Calculated properties

Formula, Symmetry, Method, Result
orthorhombic K2ZrGeS5, "Cmc21, no. 36", r2SCAN+rVV10, "mh* along a 0.45 m_e; mh* (∥ c) 8.5 m_e; b-axis hole mass mh,b 18 m_e"
trigonal Mo2Te3Se, "P3m1, no. 156", r2SCAN+rVV10, ab-plane hole mass 1.1 m_e
HNO3, P21/c, r2SCAN+rVV10, "b-axis hole mass mh,b 3.3 m_e; valence-band hole effective mass at an angle of 5° to c 20 m_e"
trigonal RaPdTeO6, "P312, no. 149", DFT-r2SCAN, ab-plane hole mass 3.9 m_e; mh* (∥ c) 5.9 m_e
monoclinic CsCoRe2O8, "C2/m, no. 12", r2SCAN+U, "b-axis hole mass mh,b 2.8 m_e; mh* along a 3.4 m_e"
trigonal La3NpP2N8, "P-3m1, no. 164", DFT-r2SCAN, ab-plane hole mass 0.49 m_e
CrPaRuO6, P-31c, r2SCAN+U, ab-plane hole mass 3.3 m_e; mh* (∥ c) 1.9 m_e
ZnScRhO4, Imma, DFT-r2SCAN, "mh* along a 1.6 m_e; mh* (∥ c) 1.8 m_e; b-axis hole mass mh,b 3.8 m_e"
triclinic cesium tetradecahydrononaborate, "P-1, no. 2", DFT-r2SCAN, hole mass 8° off the a-axis 4.8 m_e; effective mass of holes at an angle of 10° to [01−1] 20 m_e
triclinic C15H11BrO, "P-1, no. 2", r2SCAN+rVV10, mh* (8° from b) 3.1 m_e; valence-band hole effective mass at an angle of 19° to the reciprocal axis a* 19 m_e; hole effective mass at 19° from the normal to the ab plane 27 m_e
orthorhombic InSnF3, "Cmcm, no. 63", r2SCAN+rVV10, "b-axis hole mass mh,b 1.5 m_e; mh* along a 1.8 m_e; mh* (∥ c) 2.2 m_e"
triclinic C9H13FN6O3, "P-1, no. 2", r2SCAN+rVV10, valence-band hole effective mass at an angle of 9° to c 4.7 m_e; valence-band hole effective mass at an angle of 12° to the reciprocal axis a* 8.3 m_e; effective hole mass at 3 degrees from the direction perpendicular to the a–c plane 34 m_e